- hexagonal Ga₃Mg₃PdPt₂ [P-62m]: DFT-PBEsol (remark: doubtful: the cell is unstable against strain in DFT) C11 132.8 GPa, C12 106.7 GPa, C13 113.7 GPa, C33 61.35 GPa, C44 56.38 GPa